Computed values

Si–N bond cleavage by HF together with H<sub>3</sub>O⁺ in the silicon nitride cluster model Si(OH)<sub>3</sub>-NHSiF<sub>3</sub> in aqueous solution, 3 further explicit waters, etchant at 1 mol/L, its parts already together, an alternative to the lowest path found, associative path | PBE0-D3(BJ)/SMD//B3LYP-D4 (remark: this method missed its lab check; ωB97M-V's Si-N barriers are far below those from measured etch rates) | activation free energy at 25 °C (largest rise from the reactants or any earlier minimum): 61.9 kJ/mol
the aqueous cleavage of the In-N bond of In(OH)2(H2O)-NHIn(OH)2(H2O) (a cluster model of InN) by H2O2 (keeping its O-O bond), 3 further explicit waters, etchant at 1 mol/L, a path on which the metal first binds the new group | LC-ωPBE-D3(BJ)/SMD//B3LYP-D4 (remark: this method missed its lab check; the metal has fewer neighbors than in many solids, so may react far more easily than its film; the metal may hold too few waters; ωB97M-V's barriers on metals are below measured ones; forms with a further bridge, which can be much lower, were left out) | activation free energy at 25 °C (largest rise from the reactants or any earlier minimum): 70.8 kJ/mol | log10 of the pseudo-first-order Eyring rate constant per bond in s⁻¹ at 25 °C and 1 mol/L etchant: 0.4
aqueous cleavage of the P-O bond of PO(OH)2-OPO(OH)2 (a cluster model of phosphosilicate glass) by water (helped by H3PO4), 3 further explicit waters, etchant at 1 mol/L, direct path with no adduct | r2SCAN-D4/SMD//B3LYP-D4 (remark: this method missed its lab check) | activation free energy at 25 °C (largest rise from the reactants or any earlier minimum): 111.3 kJ/mol | log10 of the pseudo-first-order Eyring rate constant per bond in s⁻¹ at 25 °C and 1 mol/L etchant: -6.7
splitting of the silicon model compound Si(OH)F<sub>2</sub>-SiH<sub>3</sub> at the Si-Si bond by the HF<sub>2</sub>⁻ anion in water, 3 further explicit waters, etchant at 1 mol/L, associative path | DLPNO-CCSD(T)/CBS//B3LYP-D4 plus ωB97M-V/SMD solvation (remark: this method missed its lab check) | activation free energy at 25 °C (largest rise from the reactants or any earlier minimum): 62.2 kJ/mol | log10 of the pseudo-first-order Eyring rate constant per bond in s⁻¹ at 25 °C and 1 mol/L etchant: 1.9